Calculated properties

Crystal & Theory & Distance to the nearest W atom (at its lowest site) [Å] & Height above the clean surface's outermost atom (at its lowest site) [Å] & Bader charge (at its lowest site) [e] & Magnitude of its Hirshfeld spin moment (at its lowest site) [μB] \\
\hline
a single Cu adatom on W(110) & r²SCAN+rVV10 & 2.49 & 1.88 & -0.23 & 0.00 \\